Computed values

r²SCAN run on Zr6C2ON3 (space group C2/m) finished: permittivity at 633 nm (ε1) = -12, permittivity at 633 nm (ε2) = 6.0